Computed values

| compound | space group | system | functional | remark | result |
|---|---|---|---|---|---|
| H5 K1 Rb4 | R$\bar{3}$m, no. 166 | (0001) plane strained biaxially by -1% | DFT-LDA | - | calculated E$_{g}$^dir 2.482 eV |
| Al1 In2 Mg1 | I$\bar{4}$m2, no. 119 | (001) plane strained biaxially by +1.5% | r²SCAN | - | density of states within about 0.2 eV of the Fermi energy 0.378 states/eV per atom; average Fermi velocity 12.75 10⁵ m/s; mean biaxial stress (tension positive) 1.092 GPa |
| As1 O10 Sb1 Ta2 | P$\bar{4}$, no. 81 | - | r2SCAN+D3(BJ)-ATM | - | relative permittivity ε$_{r}$ (electronic contribution, averaged over directions) 4.246; n$_{∞}$ (orientational average) 2.061; Δn (n$_{e}$ − n$_{o}$) 0.036 |
| Ba1 Pd1 Sr1 Zn1 | R3m, no. 160 | - | PET-OMat-S (machine-learned potential) | without LO-TO splitting | top zone-centre optical mode 161 cm^-1 |